Calculated properties

Fe4STe3 (Pmm2); GGA-PBEsol; longest Te–X distance (X = first-shell neighbor): 2.554 Å
zinc-blende SnC (F-43m); PBE0@PBE; computed direct gap E_g,dir: 1.845 eV
ZrTi2VSi4 (Pmmm), under 3 GPa; r²SCAN; atomic volume: 14.6 Å^3/atom
VSnS4 (P2/m), in the VSnSe4 lattice; LDA; magnetization M: 0.00 Bohr magnetons per atom
ordered InSe0.5S0.5 (P-6m2), biaxially strained by +3% in the (0001) plane, cell otherwise fixed; HSE06; computed direct gap E_g,dir: 0.883 eV
tetragonal PbTiO3 (P4mm), -1.2% (001) biaxial strain; GGA-PBE (remark: doubtful: it relaxed to a cell whose proportions differ from the given one's by over 8%); energy difference ΔE with respect to the unstrained lattice: 2.114 meV atom⁻¹; average in-plane stress (σ_xx + σ_yy)/2 (tensile > 0): -2.019 GPa
ordered Mg0.5Zn0.5SnO3 (R3), -1.5% (0001) biaxial strain; MACE-MPA-0 (machine-learned potential); energy difference ΔE with respect to the unstrained lattice: 5.577 meV atom⁻¹; average in-plane stress (σ_xx + σ_yy)/2 (tensile > 0): -5.127 GPa
B2 AuTi (Pm-3m); MS2; magnetization M: 0.53 Bohr magnetons per atom
2H-SiC (P63mc), started as wurtzite; rSCAN (remark: doubtful: it includes the strain energy of another functional's geometry); total energy with respect to the P63mc structure (form 1): 3.72 meV atom⁻¹
scheelite-type ThGeO4, +1.5% (001) biaxial strain; r²SCAN; computed direct gap E_g,dir: 4.724 eV
TiW3Al2C2 (P3m1); AM05; electronic density of states near the Fermi level (within about 0.4 eV): 0.454 states/eV per atom
ordered Zn0.5Hg0.5Se0.25S0.25Te0.5 (Pmm2); Stillinger-Weber (force field); atomic volume: 27.2 Å^3/atom
NaMn2InSe4 (I-42m); r²SCAN+rVV10; conduction-band effective mass: 0.35 m0
fluorite-type CoSi2; GGA-PBEsol; single-crystal elastic constant C44: 92.11 GPa [expt.: C44 = 84 GPa (single crystal, 298 K, ultrasonic)]
Sr2ScTaO6 (P4/mmm); HSE06; computed direct gap E_g,dir: 2.837 eV
Pd2Ni3 (C2/m), spin-paired calculation; r²SCAN; computed electronic band gap: 0.00 eV